Computed values

- TiTa₃C₂ in P3̄m1: r2SCAN computed band-gap energy 0.00 eV
- Al₄CuPtZr₂ in Amm2: PET-MAD-S 1.6 (machine-learned potential) Hill-averaged shear modulus GH 70.16 GPa, E_Hill 177.5 GPa, Hill-averaged Poisson ratio 0.265, polycrystalline longitudinal elastic wave velocity vl 5.667 km s⁻¹, polycrystalline transverse sound velocity 3.204 km s⁻¹, Debye temperature (elastic) 415.3 K